Relaxed structures from a DFT study of the reaction C(CH3)3* → H* + CH2C(CH3)2(g) (β-hydride elimination; the group's β H atom goes to a surface As atom that is bonded to its site) at two bonded surface atoms (Ga-C(CH3)3 and bare As) on otherwise clean GaAs(111)A-2×2

They can include metastable forms and reference structures, such as a clean host or a free molecule. Learned potentials proposed many of the starting structures, and made any amorphous part.

A slab (As48C4Ga45H18), relaxed in r2SCAN+rVV10 with the first 33 atoms held:
115
Lattice="13.834 0 0 6.917 11.9806 0 0 0 27.5" pbc="T T F"
H 6.917 0 6
H 3.458 1.997 6
H 10.375 1.997 6
H 13.834 3.994 6
H 3.459 5.99 6
H 10.376 5.99 6
H 6.917 7.987 6
H 10.376 9.984 6
H 17.293 9.984 6
As 0 0 7.53
As 6.917 0 7.53
As 3.458 1.997 7.53
As 10.375 1.997 7.53
As 6.917 3.994 7.53
As 13.834 3.994 7.53
As 3.459 5.99 7.53
As 10.376 5.99 7.53
As 6.917 7.987 7.53
As 13.834 7.987 7.53
As 10.376 9.984 7.53
As 17.293 9.984 7.53
Ga 2.306 0 8.345
Ga 9.223 0 8.345
Ga 5.764 1.997 8.345
Ga 12.681 1.997 8.345
Ga 2.306 3.994 8.345
Ga 9.223 3.994 8.345
Ga 5.764 5.99 8.345
Ga 12.681 5.99 8.345
Ga 9.223 7.987 8.345
Ga 16.14 7.987 8.345
Ga 5.764 9.984 8.345
Ga 12.681 9.984 8.345
As 2.36 -0.001 10.795
As 9.224 0.002 10.766
As 5.737 1.95 10.796
As 12.657 2.04 10.789
As 2.307 3.994 10.767
As 9.278 3.992 10.795
As 12.656 5.943 10.791
As 5.737 6.033 10.794
As 9.224 7.985 10.766
As 16.195 7.988 10.795
As 5.739 9.935 10.792
As 12.656 10.03 10.793
Ga 1.144 1.981 11.564
Ga 8.061 2.013 11.573
Ga 4.629 3.991 11.574
Ga 8.06 5.971 11.567
Ga 14.978 6.007 11.564
Ga 11.55 7.987 11.563
Ga 8.061 9.998 11.565
Ga 14.979 9.969 11.565
Ga 18.466 11.978 11.563
Ga 11.531 3.992 11.72
Ga 4.613 7.985 11.722
Ga 11.53 11.979 11.723
As 11.507 0.018 14.009
As 1.16 2.01 14.016
As 8.084 1.987 14.023
As 4.608 3.992 14.025
As 8.082 5.996 14.015
As 14.995 5.98 14.017
As 11.506 7.968 14.009
As 8.073 9.969 14.017
As 14.993 10 14.019
As 11.538 3.989 14.13
As 4.614 7.987 14.142
As 11.529 11.975 14.143
Ga 13.825 0.001 14.796
Ga 6.933 3.992 14.827
Ga 13.825 7.99 14.793
Ga 6.943 0.008 14.934
Ga 3.444 2.018 14.925
Ga 13.86 3.997 14.931
Ga 3.446 5.968 14.928
Ga 10.359 5.988 14.942
Ga 6.946 7.978 14.93
Ga 10.363 9.949 14.917
Ga 17.285 10.019 14.916
Ga 10.362 1.998 14.956
As 6.933 3.984 17.292
As 13.837 7.997 17.294
As 6.914 11.977 17.297
As 7.187 0.005 17.42
As 10.233 1.778 17.382
As 3.293 2.211 17.411
As 14.134 3.99 17.412
As 17.136 5.748 17.412
As 10.24 6.154 17.369
As 7.206 7.954 17.414
Ga 16.305 8.007 17.439
As 10.222 9.681 17.402
Ga 5.694 9.83 17.442
Ga 12.573 10.144 17.443
As 17.165 10.256 17.403
Ga 9.381 11.942 17.438
Ga 5.67 1.886 17.461
Ga 12.565 2.172 17.451
Ga 12.592 5.854 17.456
Ga 5.67 6.101 17.458
Ga 9.325 3.979 18.131
C 9.215 3.993 20.145
H 9.093 1.819 20.319
H 7.521 2.622 20.254
H 11.248 3.219 20.347
H 7.383 5.168 20.261
H 8.855 6.146 20.255
H 11.147 4.987 20.354
C 8.546 2.712 20.631
C 8.42 5.208 20.61
C 10.643 4.07 20.676
H 8.49 2.702 21.729
H 8.39 5.248 21.708
H 10.648 4.066 21.775

A slab (As48Ga45H10, net moment 1 μB), relaxed in r2SCAN+rVV10 with the first 33 atoms held:
103
Lattice="13.834 0 0 6.917 11.9806 0 0 0 27.5" pbc="T T F"
H 6.917 0 6
H 3.458 1.997 6
H 10.375 1.997 6
H 13.834 3.994 6
H 3.459 5.99 6
H 10.376 5.99 6
H 6.917 7.987 6
H 10.376 9.984 6
H 17.293 9.984 6
As 0 0 7.53
As 6.917 0 7.53
As 3.458 1.997 7.53
As 10.375 1.997 7.53
As 6.917 3.994 7.53
As 13.834 3.994 7.53
As 3.459 5.99 7.53
As 10.376 5.99 7.53
As 6.917 7.987 7.53
As 13.834 7.987 7.53
As 10.376 9.984 7.53
As 17.293 9.984 7.53
Ga 2.306 0 8.345
Ga 9.223 0 8.345
Ga 5.764 1.997 8.345
Ga 12.681 1.997 8.345
Ga 2.306 3.994 8.345
Ga 9.223 3.994 8.345
Ga 5.764 5.99 8.345
Ga 12.681 5.99 8.345
Ga 9.223 7.987 8.345
Ga 16.14 7.987 8.345
Ga 5.764 9.984 8.345
Ga 12.681 9.984 8.345
As 2.361 -0.001 10.795
As 9.224 0.004 10.769
As 5.74 1.953 10.798
As 12.655 2.037 10.791
As 9.277 3.993 10.797
As 16.139 3.994 10.766
As 12.652 5.942 10.795
As 5.732 6.035 10.793
As 9.222 7.987 10.767
As 16.193 7.99 10.795
As 19.569 9.937 10.794
As 12.658 10.037 10.79
Ga 11.552 7.995 11.55
Ga 1.143 1.979 11.56
Ga 8.063 2.015 11.579
Ga 4.628 3.992 11.571
Ga 8.054 5.972 11.559
Ga 14.976 6.009 11.559
Ga 8.058 10 11.562
Ga 14.98 9.971 11.566
Ga 18.463 11.978 11.573
Ga 4.613 0.004 11.721
Ga 11.533 3.983 11.718
Ga 4.612 7.987 11.721
As 11.501 0.02 14.024
As 1.16 2.004 14.012
As 8.089 1.987 14.036
As 4.604 3.995 14.023
As 8.056 6 14.013
As 14.996 5.978 14.013
As 11.52 8.008 14.003
As 8.07 9.97 14.016
As 14.998 10.006 14.022
As 4.613 0.008 14.139
As 11.536 3.974 14.136
As 18.441 7.989 14.139
Ga 13.822 -0.001 14.791
Ga 6.927 3.983 14.832
Ga 10.366 6.005 14.801
Ga 13.841 7.991 14.785
Ga 6.942 0.008 14.933
Ga 3.443 2.022 14.926
Ga 13.867 3.99 14.917
Ga 3.447 5.968 14.923
Ga 6.934 7.987 14.928
Ga 10.357 9.973 14.911
Ga 17.289 10.014 14.924
Ga 10.356 1.993 14.998
As 13.822 0.001 17.289
As 6.88 3.991 17.309
As 10.406 5.832 17.265
As 13.865 8.053 17.296
As 7.203 0.027 17.423
As 3.291 2.229 17.412
As 14.182 3.945 17.4
As 17.107 5.73 17.409
As 7.172 7.957 17.415
Ga 16.354 7.995 17.438
As 10.227 9.741 17.4
Ga 5.682 9.831 17.444
Ga 12.575 10.185 17.447
As 17.156 10.244 17.414
Ga 9.368 11.974 17.438
As 10.235 1.708 17.45
Ga 5.651 1.861 17.453
Ga 12.568 2.156 17.465
Ga 12.794 5.878 17.467
Ga 5.635 6.11 17.459
H 9.95 7.17 17.794
Ga 9.228 3.827 18.203
